DFT results

formula	space group	case	theory	remark	vacancy trapping energy of interstitial oxygen neglecting zero-point energy (positive when trapping is favorable) [eV]	trapping energy of interstitial oxygen at the vacancy (positive if trapping is favourable, including r2SCAN zero-point energy) [eV]
N3Nb4	I4/mmm, no. 139	O bound to the Nb vacancy, the lowest of the inequivalent Nb sites, O next to 5 Nb, host N displaced off the lattice sites	r2SCAN+rVV10 on rescaled r2SCAN geometries	not checked against measurements; the lowest interstitial has a host atom off its site, which may take a high barrier to reach; in the undisturbed crystal it would dissolve less, bind to vacancies more strongly and perhaps move faster	1.47	1.46